Simulation summary

Task: estimate the r2SCAN+rVV10 result for In2O3 (space group Pnma).
Answer: theoretical density 7.93 g/cm3, energy relative to the most stable decomposition products 204 meV/atom and E_coh 4.47 eV per atom
Measurements on In2O3 (cubic, Ia-3) find a density of 7.12 g/cm³ and a cohesive energy of 2152 kJ/mol (atomization energy at 0 K).

Task: estimate the DFT-r2SCAN result for Sr2ZnAsN (space group P2_1/m).
Answer: theoretical density 4.84 g/cm3, energy relative to the most stable decomposition products -58 meV/atom and E_coh 3.54 eV per atom

Q: What does vdW-DF3-opt2 give for Ba2Ga (space group I4/mmm)?
A: The theoretical density is 4.65 g/cm3, the energy relative to the most stable decomposition products is 0 meV/atom and the density of states at the Fermi energy is 0.67 per eV per atom.

Q: What does DFT-r2SCAN give for Hf3AlN (space group Cmcm)?
A: The theoretical density is 11.52 g/cm3, the energy relative to the most stable decomposition products is -35 meV/atom, the E_coh is 6.55 eV per atom and the density of states at the Fermi energy is 0.46 per eV per atom.
Experimentally, Hf3AlN (phase not stated) has a density of 11.2 g/cm³ (ceramic).